Simulation summary

1. Ba₂IrRhSn₄ in Amm2, 119Sn Mössbauer spectrum: r2SCAN mean isomer shift against CaSnO3 or SnO2 1.92 mm/s
2. Sn3P2Se6 in P-3, 119Sn Mössbauer spectrum: r²SCAN+rVV10 mean isomer shift against CaSnO3 or SnO2 3.86 mm/s
3. C₃Hf₂Sc₄Sn₃ in C2/c, 119Sn Mössbauer spectrum: r2SCAN mean isomer shift against CaSnO3 or SnO2 2.15 mm/s
4. La₃Pd₂Sn₄ in C2/m, 119Sn Mössbauer spectrum: r2SCAN mean isomer shift against CaSnO3 or SnO2 1.86 mm/s
5. Ce3Sn5 in Cmcm, 119Sn Mössbauer spectrum: r2SCAN mean isomer shift against CaSnO3 or SnO2 2.12 mm/s
6. Co₃Mn₃O₁₆Sn₂ in Cm, 119Sn Mössbauer spectrum: r2SCAN mean isomer shift against CaSnO3 or SnO2 0.23 mm/s
7. HfZr3Sn2N2 in P3m1, 119Sn Mössbauer spectrum: r2SCAN mean isomer shift against CaSnO3 or SnO2 1.99 mm/s
8. C₃Nb₂Sn₃Ti₄ in C2/c, 119Sn Mössbauer spectrum: r2SCAN mean isomer shift against CaSnO3 or SnO2 1.99 mm/s
9. Y3FeSn3 in C2/m, 119Sn Mössbauer spectrum: r2SCAN mean isomer shift against CaSnO3 or SnO2 1.80 mm/s
10. La₄Mg₇Sn₆ in C2/m, 119Sn Mössbauer spectrum: r2SCAN mean isomer shift against CaSnO3 or SnO2 1.85 mm/s
11. Ca2NiCuSn4 in Amm2, 119Sn Mössbauer spectrum: r2SCAN mean isomer shift against CaSnO3 or SnO2 1.89 mm/s
12. Ag₄Ho₃Sn₄ in Immm, 119Sn Mössbauer spectrum: r2SCAN mean isomer shift against CaSnO3 or SnO2 1.70 mm/s
13. CuSn₃Sr in I4mm, 119Sn Mössbauer spectrum: r2SCAN mean isomer shift against CaSnO3 or SnO2 2.26 mm/s
14. Au₂RhSn₄ in C2/m, 119Sn Mössbauer spectrum: r2SCAN mean isomer shift against CaSnO3 or SnO2 2.17 mm/s
15. IrLaSn₃ in I4mm, 119Sn Mössbauer spectrum: r2SCAN mean isomer shift against CaSnO3 or SnO2 1.97 mm/s
16. AgAuSn2 in R3m, 119Sn Mössbauer spectrum: r2SCAN mean isomer shift against CaSnO3 or SnO2 2.37 mm/s
17. NiPt2Sn8 in P-1, 119Sn Mössbauer spectrum: r2SCAN mean isomer shift against CaSnO3 or SnO2 2.34 mm/s
18. IrPt₂Sn₄ in R3̄m, 119Sn Mössbauer spectrum: r2SCAN mean isomer shift against CaSnO3 or SnO2 1.86 mm/s
19. La₄Sn₈Ti in Pmm2, 119Sn Mössbauer spectrum: r2SCAN mean isomer shift against CaSnO3 or SnO2 2.17 mm/s
20. Ba7Al4Sn9 in Fmm2, 119Sn Mössbauer spectrum: r2SCAN mean isomer shift against CaSnO3 or SnO2 2.03 mm/s
21. CuNi₃Sn₄Y₂ in P4̄m2, 119Sn Mössbauer spectrum: r2SCAN mean isomer shift against CaSnO3 or SnO2 1.62 mm/s
22. BaInSn6 in Amm2, 119Sn Mössbauer spectrum: r2SCAN mean isomer shift against CaSnO3 or SnO2 2.58 mm/s
23. CuSn₇Zr₁₀ in P3̄1m, 119Sn Mössbauer spectrum: r2SCAN mean isomer shift against CaSnO3 or SnO2 1.72 mm/s
24. Sn₅SrTe₇ in Cmcm, 119Sn Mössbauer spectrum: r²SCAN+rVV10 mean isomer shift against CaSnO3 or SnO2 3.13 mm/s
25. Cu₃Sn₄ in C2/m, 119Sn Mössbauer spectrum: r2SCAN mean isomer shift against CaSnO3 or SnO2 2.35 mm/s
26. CuSn₂Y₃ in Pnma, 119Sn Mössbauer spectrum: r2SCAN mean isomer shift against CaSnO3 or SnO2 1.72 mm/s
27. Au₆BaSn₈ in R3̄, 119Sn Mössbauer spectrum: r2SCAN mean isomer shift against CaSnO3 or SnO2 2.50 mm/s
28. MgFe6Sn6 in P6/mmm, 119Sn Mössbauer spectrum: r2SCAN mean isomer shift against CaSnO3 or SnO2 1.79 mm/s
29. AuSnSr in Pnma, 119Sn Mössbauer spectrum: r2SCAN mean isomer shift against CaSnO3 or SnO2 1.93 mm/s
30. La₃PdSn₃ in C2/m, 119Sn Mössbauer spectrum: r2SCAN mean isomer shift against CaSnO3 or SnO2 1.91 mm/s
31. YNbPd2Sn2 in Pmn21, 119Sn Mössbauer spectrum: r2SCAN mean isomer shift against CaSnO3 or SnO2 1.62 mm/s
32. I₆S₂Sn₅ in C2/m, 119Sn Mössbauer spectrum: r²SCAN+rVV10 mean isomer shift against CaSnO3 or SnO2 3.75 mm/s